CuLiTe (#129) | HSE06 hybrid DFT | theoretical Eg^dir 2.32 eV | theoretical fundamental gap including spin–orbit effects 1.79 eV
MgNa2Sn (#194) | r2SCAN meta-GGA | G 21 GPa | Young's modulus of elasticity 50 GPa